Simulation summary

rhombohedral Ga7N2P4As (R3m) by PBEsol => atomic volume 17.9 A^3/atom
monoclinic ordered Ba2Mg0.5Zn1.5Al (Cm) by LDA => atomic volume 27.7 A^3/atom